Relaxed structures from a DFT study of Ni(CO)2 adsorbed on Si-terminated NiSi2(111) precovered with 15.6 Ni per nm²

They can include metastable forms and reference structures, such as a clean host or a free molecule. Learned potentials proposed many of the starting structures, and made any amorphous part.

A slab (C2Ni55O2Si72), relaxed in rev-vdW-DF2 with the first 54 atoms held:
131
Lattice="11.5344 0 0 -5.7672 9.9891 0 0 0 30" pbc="T T F"
Si 0 2.22 6
Si 3.845 2.22 6
Si 7.69 2.22 6
Si -1.922 5.55 6
Si 1.922 5.55 6
Si 5.767 5.55 6
Si -3.845 8.879 6
Si 0 8.879 6
Si 3.845 8.879 6
Ni 1.922 1.11 6.785
Ni 5.767 1.11 6.785
Ni 9.612 1.11 6.785
Ni 0 4.44 6.785
Ni 3.845 4.44 6.785
Ni 7.69 4.44 6.785
Ni -1.922 7.769 6.785
Ni 1.922 7.769 6.785
Ni 5.767 7.769 6.785
Si 0 0 7.57
Si 3.845 0 7.57
Si 7.69 0 7.57
Si -1.922 3.33 7.57
Si 1.922 3.33 7.57
Si 5.767 3.33 7.57
Si -3.845 6.659 7.57
Si 0 6.659 7.57
Si 3.845 6.659 7.57
Si 1.922 1.11 9.139
Si 5.767 1.11 9.139
Si 9.612 1.11 9.139
Si 0 4.44 9.139
Si 3.845 4.44 9.139
Si 7.69 4.44 9.139
Si -1.922 7.769 9.139
Si 1.922 7.769 9.139
Si 5.767 7.769 9.139
Ni 0 0 9.924
Ni 3.845 0 9.924
Ni 7.69 0 9.924
Ni -1.922 3.33 9.924
Ni 1.922 3.33 9.924
Ni 5.767 3.33 9.924
Ni -3.845 6.659 9.924
Ni 0 6.659 9.924
Ni 3.845 6.659 9.924
Si 0 2.22 10.709
Si 3.845 2.22 10.709
Si 7.69 2.22 10.709
Si -1.922 5.55 10.709
Si 1.922 5.55 10.709
Si 5.767 5.55 10.709
Si -3.845 8.879 10.709
Si 0 8.879 10.709
Si 3.845 8.879 10.709
Si -1.91 3.323 12.282
Si 1.934 3.322 12.284
Si 5.779 3.323 12.282
Si -3.832 6.65 12.296
Si 0.013 6.65 12.284
Si 3.855 6.649 12.284
Si -5.755 9.982 12.286
Si -1.91 9.982 12.286
Si 1.935 9.982 12.29
Ni 0.006 2.214 13.039
Ni 3.861 2.215 13.039
Ni 7.702 2.22 13.039
Ni -1.899 5.535 13.044
Ni 1.934 5.541 13.045
Ni 5.769 5.534 13.045
Ni -3.832 8.88 13.042
Ni 0.006 8.868 13.039
Ni 3.864 8.867 13.039
Si 1.934 1.117 13.926
Si 5.788 1.097 13.918
Si 9.612 1.097 13.917
Si 7.701 4.445 13.929
Si -1.92 7.753 13.928
Si 1.935 7.773 13.916
Si 5.79 7.752 13.928
Si 0.02 4.427 13.961
Si 3.848 4.427 13.962
Si -0.026 2.186 15.375
Si 3.895 2.184 15.376
Si 7.701 2.25 15.388
Si -1.883 5.526 15.397
Si 5.753 5.526 15.397
Si 1.934 5.592 15.379
Si -3.832 8.892 15.396
Si -0.024 8.851 15.391
Si 3.899 8.853 15.39
Ni 1.937 1.138 16.169
Ni 5.827 1.075 16.159
Ni 9.584 1.076 16.157
Ni 0.067 4.4 16.23
Ni 3.812 4.402 16.232
Ni 7.706 4.465 16.173
Ni -1.941 7.736 16.172
Ni 5.822 7.734 16.172
Ni 1.943 7.816 16.158
Ni -0.033 2.19 17.587
Ni 3.902 2.191 17.588
Ni 7.702 2.239 17.608
Si 1.936 3.331 17.631
Ni -1.87 5.521 17.618
Ni 5.74 5.519 17.618
Ni 1.935 5.599 17.586
Ni -3.831 8.922 17.619
Ni -0.021 8.857 17.612
Ni 3.89 8.861 17.611
Si -3.832 6.655 18.034
Si 1.936 9.983 18.047
Si -1.917 3.323 18.208
Si 5.79 3.322 18.211
Si 0.006 6.653 18.245
Si 3.867 6.655 18.236
Si -5.739 9.985 18.251
Si -1.92 9.985 18.253
Ni 5.797 1.09 18.716
Ni 9.609 1.091 18.717
Ni 1.936 1.202 18.731
Ni 7.703 4.46 18.727
Ni -1.937 7.751 18.729
Ni 1.936 7.788 18.704
Ni 5.806 7.752 18.726
Ni 0.023 4.42 18.84
Ni 3.848 4.421 18.842
Ni 1.936 3.427 19.905
C 0.339 4.197 20.644
C 3.537 4.181 20.646
O -0.015 4.325 21.752
O 3.896 4.298 21.754

A slab (C2Ni55O2Si72), relaxed in rev-vdW-DF2 with the first 54 atoms held:
131
Lattice="11.5344 0 0 -5.7672 9.9891 0 0 0 30" pbc="T T F"
Si 0 2.22 6
Si 3.845 2.22 6
Si 7.69 2.22 6
Si -1.922 5.55 6
Si 1.922 5.55 6
Si 5.767 5.55 6
Si -3.845 8.879 6
Si 0 8.879 6
Si 3.845 8.879 6
Ni 1.922 1.11 6.785
Ni 5.767 1.11 6.785
Ni 9.612 1.11 6.785
Ni 0 4.44 6.785
Ni 3.845 4.44 6.785
Ni 7.69 4.44 6.785
Ni -1.922 7.769 6.785
Ni 1.922 7.769 6.785
Ni 5.767 7.769 6.785
Si 0 0 7.57
Si 3.845 0 7.57
Si 7.69 0 7.57
Si -1.922 3.33 7.57
Si 1.922 3.33 7.57
Si 5.767 3.33 7.57
Si -3.845 6.659 7.57
Si 0 6.659 7.57
Si 3.845 6.659 7.57
Si 1.922 1.11 9.139
Si 5.767 1.11 9.139
Si 9.612 1.11 9.139
Si 0 4.44 9.139
Si 3.845 4.44 9.139
Si 7.69 4.44 9.139
Si -1.922 7.769 9.139
Si 1.922 7.769 9.139
Si 5.767 7.769 9.139
Ni 0 0 9.924
Ni 3.845 0 9.924
Ni 7.69 0 9.924
Ni -1.922 3.33 9.924
Ni 1.922 3.33 9.924
Ni 5.767 3.33 9.924
Ni -3.845 6.659 9.924
Ni 0 6.659 9.924
Ni 3.845 6.659 9.924
Si 0 2.22 10.709
Si 3.845 2.22 10.709
Si 7.69 2.22 10.709
Si -1.922 5.55 10.709
Si 1.922 5.55 10.709
Si 5.767 5.55 10.709
Si -3.845 8.879 10.709
Si 0 8.879 10.709
Si 3.845 8.879 10.709
Si -1.91 3.322 12.29
Si 1.937 3.322 12.288
Si 5.781 3.326 12.286
Si -3.832 6.653 12.287
Si 0.013 6.653 12.285
Si 3.86 6.653 12.288
Si -5.754 9.981 12.288
Si -1.911 9.985 12.283
Si 1.938 9.986 12.282
Ni 0.015 2.211 13.039
Ni 3.861 2.215 13.039
Ni 7.699 2.212 13.041
Ni -1.91 5.545 13.039
Ni 1.936 5.543 13.038
Ni 5.783 5.545 13.041
Ni -3.83 8.871 13.039
Ni 0.015 8.879 13.036
Ni 3.856 8.875 13.039
Si 1.941 1.101 13.925
Si 5.778 1.114 13.947
Si 9.621 1.105 13.927
Si 0.011 4.434 13.923
Si 3.86 4.436 13.927
Si 7.704 4.43 13.929
Si -1.911 7.763 13.925
Si 1.941 7.76 13.925
Si 5.778 7.768 13.929
Si 0.023 8.869 15.348
Si 0.022 2.21 15.387
Si 3.859 2.221 15.391
Si 7.696 2.205 15.395
Si -1.91 5.543 15.392
Si 1.935 5.532 15.389
Si 5.793 5.548 15.395
Si -3.832 8.87 15.393
Si 3.856 8.884 15.394
Ni 1.946 1.098 16.166
Ni 5.773 1.093 16.212
Ni 9.636 1.114 16.168
Ni 0.012 4.421 16.164
Ni 3.877 4.44 16.168
Ni 7.711 4.421 16.171
Ni 1.948 7.747 16.171
Ni -1.898 7.762 16.17
Ni 5.778 7.766 16.17
Ni 0.026 8.865 17.538
Ni 0.021 2.209 17.606
Ni 3.869 2.212 17.61
Ni 7.684 2.188 17.617
Ni 1.932 5.539 17.608
Ni -1.909 5.554 17.613
Ni 5.794 5.558 17.617
Ni -3.825 8.863 17.614
Ni 3.844 8.876 17.616
Si -1.911 3.318 18.123
Si 5.783 3.342 18.142
Si 3.857 6.653 18.147
Si -1.894 9.979 18.132
Si 1.941 3.319 18.178
Si 0.017 6.648 18.171
Si -3.816 6.658 18.218
Si -5.753 9.98 18.154
Si 1.923 9.973 18.225
Ni 1.943 1.095 18.725
Ni 9.624 1.104 18.729
Ni 0.009 4.424 18.724
Ni 3.858 4.437 18.728
Ni 7.713 4.426 18.728
Ni 5.778 7.771 18.733
Ni -1.878 7.783 18.757
Ni 1.928 7.751 18.766
Ni 5.763 1.137 18.867
Ni 0.108 9.032 19.974
C 5.733 0.785 20.73
C 0.295 7.892 21.296
O 5.678 1.344 21.753
O 0.426 7.143 22.161

A slab (C2Ni55O2Si72), relaxed in rev-vdW-DF2 with the first 54 atoms held:
131
Lattice="11.5344 0 0 -5.7672 9.9891 0 0 0 30" pbc="T T F"
Si 0 2.22 6
Si 3.845 2.22 6
Si 7.69 2.22 6
Si -1.922 5.55 6
Si 1.922 5.55 6
Si 5.767 5.55 6
Si -3.845 8.879 6
Si 0 8.879 6
Si 3.845 8.879 6
Ni 1.922 1.11 6.785
Ni 5.767 1.11 6.785
Ni 9.612 1.11 6.785
Ni 0 4.44 6.785
Ni 3.845 4.44 6.785
Ni 7.69 4.44 6.785
Ni -1.922 7.769 6.785
Ni 1.922 7.769 6.785
Ni 5.767 7.769 6.785
Si 0 0 7.57
Si 3.845 0 7.57
Si 7.69 0 7.57
Si -1.922 3.33 7.57
Si 1.922 3.33 7.57
Si 5.767 3.33 7.57
Si -3.845 6.659 7.57
Si 0 6.659 7.57
Si 3.845 6.659 7.57
Si 1.922 1.11 9.139
Si 5.767 1.11 9.139
Si 9.612 1.11 9.139
Si 0 4.44 9.139
Si 3.845 4.44 9.139
Si 7.69 4.44 9.139
Si -1.922 7.769 9.139
Si 1.922 7.769 9.139
Si 5.767 7.769 9.139
Ni 0 0 9.924
Ni 3.845 0 9.924
Ni 7.69 0 9.924
Ni -1.922 3.33 9.924
Ni 1.922 3.33 9.924
Ni 5.767 3.33 9.924
Ni -3.845 6.659 9.924
Ni 0 6.659 9.924
Ni 3.845 6.659 9.924
Si 0 2.22 10.709
Si 3.845 2.22 10.709
Si 7.69 2.22 10.709
Si -1.922 5.55 10.709
Si 1.922 5.55 10.709
Si 5.767 5.55 10.709
Si -3.845 8.879 10.709
Si 0 8.879 10.709
Si 3.845 8.879 10.709
Si -1.911 3.323 12.287
Si 1.934 3.323 12.289
Si 5.78 3.322 12.289
Si -3.832 6.65 12.288
Si 3.855 6.648 12.282
Si 0.01 6.65 12.286
Si -5.755 9.982 12.286
Si -1.91 9.981 12.288
Si 1.931 9.982 12.283
Ni 0.01 2.212 13.039
Ni 3.859 2.213 13.039
Ni 7.702 2.212 13.039
Ni -1.912 5.54 13.042
Ni 1.933 5.545 13.041
Ni 5.777 5.543 13.039
Ni -3.834 8.871 13.038
Ni 0.012 8.869 13.039
Ni 3.851 8.867 13.036
Si 1.933 1.103 13.923
Si 5.782 1.099 13.926
Si 9.622 1.105 13.925
Si 0.013 4.433 13.929
Si 3.853 4.435 13.927
Si 7.696 4.431 13.929
Si -1.912 7.76 13.927
Si 1.924 7.758 13.947
Si 5.782 7.759 13.925
Si 3.862 8.868 15.347
Si 0.013 2.214 15.391
Si 3.862 2.209 15.387
Si 7.702 2.212 15.393
Si -1.912 5.531 15.395
Si 1.935 5.55 15.394
Si 5.77 5.54 15.394
Si -3.826 8.876 15.39
Si 0.008 8.868 15.391
Ni 1.944 1.108 16.163
Ni 5.784 1.098 16.167
Ni 9.632 1.097 16.17
Ni 0.021 4.433 16.171
Ni 3.854 4.42 16.168
Ni 7.696 4.43 16.17
Ni -1.906 7.746 16.169
Ni 1.939 7.769 16.212
Ni 5.794 7.761 16.171
Ni 3.863 8.868 17.537
Ni 0.003 2.209 17.612
Ni 3.86 2.21 17.606
Ni 7.71 2.208 17.615
Ni -1.923 5.527 17.617
Ni 1.942 5.566 17.615
Ni 5.771 5.555 17.616
Ni -3.834 8.874 17.609
Ni 0.021 8.866 17.611
Si 1.936 3.327 18.136
Si 5.78 3.324 18.148
Si -0.006 6.641 18.138
Si -1.91 3.309 18.205
Si -3.838 6.655 18.166
Si 3.856 6.668 18.209
Si -5.752 9.982 18.163
Si -1.907 9.98 18.17
Si 1.943 9.971 18.156
Ni 1.938 1.109 18.723
Ni 5.785 1.103 18.726
Ni 0.017 4.429 18.728
Ni 3.856 4.434 18.728
Ni 7.691 4.429 18.733
Ni -1.915 7.763 18.728
Ni 9.624 1.071 18.758
Ni 5.774 7.779 18.766
Ni 1.896 7.753 18.866
Ni 3.74 8.748 19.971
C 2.19 7.937 20.728
C 4.78 9.244 21.295
O 1.693 7.685 21.754
O 5.472 9.566 22.158

A slab (C2Ni55O2Si72), relaxed in rev-vdW-DF2 with the first 54 atoms held:
131
Lattice="11.5344 0 0 -5.7672 9.9891 0 0 0 30" pbc="T T F"
Si 0 2.22 6
Si 3.845 2.22 6
Si 7.69 2.22 6
Si -1.922 5.55 6
Si 1.922 5.55 6
Si 5.767 5.55 6
Si -3.845 8.879 6
Si 0 8.879 6
Si 3.845 8.879 6
Ni 1.922 1.11 6.785
Ni 5.767 1.11 6.785
Ni 9.612 1.11 6.785
Ni 0 4.44 6.785
Ni 3.845 4.44 6.785
Ni 7.69 4.44 6.785
Ni -1.922 7.769 6.785
Ni 1.922 7.769 6.785
Ni 5.767 7.769 6.785
Si 0 0 7.57
Si 3.845 0 7.57
Si 7.69 0 7.57
Si -1.922 3.33 7.57
Si 1.922 3.33 7.57
Si 5.767 3.33 7.57
Si -3.845 6.659 7.57
Si 0 6.659 7.57
Si 3.845 6.659 7.57
Si 1.922 1.11 9.139
Si 5.767 1.11 9.139
Si 9.612 1.11 9.139
Si 0 4.44 9.139
Si 3.845 4.44 9.139
Si 7.69 4.44 9.139
Si -1.922 7.769 9.139
Si 1.922 7.769 9.139
Si 5.767 7.769 9.139
Ni 0 0 9.924
Ni 3.845 0 9.924
Ni 7.69 0 9.924
Ni -1.922 3.33 9.924
Ni 1.922 3.33 9.924
Ni 5.767 3.33 9.924
Ni -3.845 6.659 9.924
Ni 0 6.659 9.924
Ni 3.845 6.659 9.924
Si 0 2.22 10.709
Si 3.845 2.22 10.709
Si 7.69 2.22 10.709
Si -1.922 5.55 10.709
Si 1.922 5.55 10.709
Si 5.767 5.55 10.709
Si -3.845 8.879 10.709
Si 0 8.879 10.709
Si 3.845 8.879 10.709
Si -1.91 3.324 12.289
Si 1.935 3.321 12.286
Si 5.78 3.324 12.289
Si -3.834 6.647 12.28
Si 3.855 6.65 12.286
Si 0.014 6.65 12.287
Si -5.758 9.982 12.283
Si -1.908 9.982 12.283
Si 1.935 9.982 12.29
Ni 0.012 2.212 13.038
Ni 3.858 2.212 13.039
Ni 7.703 2.215 13.04
Ni -1.911 5.546 13.042
Ni 1.935 5.538 13.041
Ni 5.779 5.545 13.042
Ni -3.833 8.866 13.033
Ni 0.011 8.87 13.041
Ni 3.858 8.867 13.04
Si 1.934 1.108 13.919
Si 5.779 1.101 13.926
Si 9.625 1.099 13.925
Si 0.007 4.432 13.929
Si 3.861 4.43 13.93
Si 7.7 4.439 13.928
Si -1.905 7.758 13.942
Si 1.933 7.758 13.928
Si 5.773 7.758 13.942
Si -3.83 8.883 15.336
Si 0.005 2.215 15.394
Si 3.866 2.212 15.394
Si 7.706 2.214 15.389
Si -1.912 5.544 15.395
Si 1.939 5.528 15.393
Si 5.78 5.549 15.396
Si 0.015 8.868 15.391
Si 3.852 8.864 15.392
Ni 1.939 1.117 16.162
Ni 5.795 1.101 16.166
Ni 9.623 1.096 16.166
Ni 0.013 4.432 16.171
Ni 3.871 4.427 16.171
Ni 7.703 4.427 16.169
Ni 1.937 7.738 16.169
Ni -1.907 7.765 16.203
Ni 5.788 7.771 16.203
Ni -3.829 8.885 17.513
Ni 0.017 2.205 17.617
Ni 3.852 2.201 17.618
Ni 7.705 2.219 17.608
Ni 1.938 5.514 17.616
Ni -1.911 5.566 17.617
Ni 5.781 5.572 17.619
Ni 0.011 8.868 17.608
Ni 3.857 8.861 17.61
Si 5.783 3.33 18.15
Si 0.035 6.64 18.131
Si -3.829 6.688 18.141
Si 5.772 9.967 18.148
Si -1.911 3.33 18.161
Si 1.937 3.292 18.209
Si 3.838 6.64 18.16
Si -1.902 9.967 18.169
Si 1.936 9.982 18.154
Ni 1.931 1.038 18.737
Ni 5.785 1.105 18.724
Ni 9.622 1.104 18.723
Ni 0.007 4.425 18.733
Ni 3.865 4.422 18.731
Ni 7.701 4.455 18.723
Ni 1.932 7.763 18.733
Ni -1.839 7.763 18.881
Ni 5.716 7.769 18.882
Ni -3.827 8.47 19.914
C -2.295 7.95 20.799
C 6.174 7.961 20.8
O -1.7 7.719 21.775
O 5.579 7.738 21.778

A slab (C2Ni55O2Si72), relaxed in rev-vdW-DF2 with the first 54 atoms held:
131
Lattice="11.5344 0 0 -5.7672 9.9891 0 0 0 30" pbc="T T F"
Si 0 2.22 6
Si 3.845 2.22 6
Si 7.69 2.22 6
Si -1.922 5.55 6
Si 1.922 5.55 6
Si 5.767 5.55 6
Si -3.845 8.879 6
Si 0 8.879 6
Si 3.845 8.879 6
Ni 1.922 1.11 6.785
Ni 5.767 1.11 6.785
Ni 9.612 1.11 6.785
Ni 0 4.44 6.785
Ni 3.845 4.44 6.785
Ni 7.69 4.44 6.785
Ni -1.922 7.769 6.785
Ni 1.922 7.769 6.785
Ni 5.767 7.769 6.785
Si 0 0 7.57
Si 3.845 0 7.57
Si 7.69 0 7.57
Si -1.922 3.33 7.57
Si 1.922 3.33 7.57
Si 5.767 3.33 7.57
Si -3.845 6.659 7.57
Si 0 6.659 7.57
Si 3.845 6.659 7.57
Si 1.922 1.11 9.139
Si 5.767 1.11 9.139
Si 9.612 1.11 9.139
Si 0 4.44 9.139
Si 3.845 4.44 9.139
Si 7.69 4.44 9.139
Si -1.922 7.769 9.139
Si 1.922 7.769 9.139
Si 5.767 7.769 9.139
Ni 0 0 9.924
Ni 3.845 0 9.924
Ni 7.69 0 9.924
Ni -1.922 3.33 9.924
Ni 1.922 3.33 9.924
Ni 5.767 3.33 9.924
Ni -3.845 6.659 9.924
Ni 0 6.659 9.924
Ni 3.845 6.659 9.924
Si 0 2.22 10.709
Si 3.845 2.22 10.709
Si 7.69 2.22 10.709
Si -1.922 5.55 10.709
Si 1.922 5.55 10.709
Si 5.767 5.55 10.709
Si -3.845 8.879 10.709
Si 0 8.879 10.709
Si 3.845 8.879 10.709
Si -1.908 3.321 12.287
Si 1.931 3.325 12.28
Si 5.781 3.325 12.283
Si -3.832 6.652 12.291
Si 0.015 6.652 12.287
Si 3.857 6.655 12.286
Si -5.757 9.98 12.286
Si -1.912 9.979 12.283
Si 1.935 9.982 12.287
Ni 0.014 2.21 13.041
Ni 3.853 2.215 13.033
Ni 7.701 2.216 13.038
Ni -1.906 5.54 13.04
Ni 1.938 5.542 13.041
Ni 5.775 5.542 13.042
Ni -3.835 8.876 13.042
Ni 0.009 8.871 13.038
Ni 3.855 8.873 13.041
Si 1.927 1.101 13.944
Si 5.786 1.099 13.918
Si 9.622 1.107 13.929
Si 0.021 4.428 13.926
Si 3.855 4.439 13.944
Si 7.698 4.437 13.926
Si -1.915 7.763 13.926
Si 1.93 7.763 13.929
Si 5.778 7.763 13.93
Si 3.878 2.2 15.334
Si 0.013 2.206 15.393
Si 7.708 2.228 15.394
Si -1.9 5.536 15.387
Si 1.941 5.545 15.393
Si 5.771 5.543 15.393
Si -3.837 8.879 15.393
Si 0.002 8.859 15.394
Si 3.856 8.872 15.393
Ni 1.95 1.109 16.206
Ni 5.813 1.084 16.161
Ni 9.625 1.1 16.17
Ni 0.025 4.425 16.167
Ni 3.86 4.415 16.207
Ni 7.712 4.448 16.167
Ni -1.918 7.745 16.167
Ni 1.937 7.763 16.17
Ni 5.778 7.764 16.172
Ni 3.881 2.198 17.508
Ni 0.027 2.197 17.614
Ni 7.689 2.22 17.618
Ni -1.896 5.534 17.606
Ni 1.956 5.537 17.614
Ni 5.764 5.539 17.611
Ni -3.836 8.887 17.611
Ni -0.002 8.88 17.618
Ni 3.839 8.882 17.617
Si 1.969 3.302 18.09
Si -3.831 6.652 18.116
Si 7.677 0.007 18.176
Si -1.903 3.321 18.168
Si 5.769 3.337 18.191
Si 0.017 6.646 18.166
Si 3.858 6.676 18.165
Si -1.928 9.984 18.196
Si 5.759 9.969 18.162
Ni 5.728 1.133 18.741
Ni 9.614 1.112 18.73
Ni 0.038 4.418 18.718
Ni 7.705 4.442 18.723
Ni -1.916 7.754 18.723
Ni 1.921 7.766 18.73
Ni 5.786 7.759 18.732
Ni 1.897 1.06 18.883
Ni 3.876 4.485 18.883
Ni 3.545 2.392 19.907
C 2.244 1.389 20.775
C 3.771 4.021 20.774
O 1.748 1.066 21.78
O 3.809 4.607 21.782
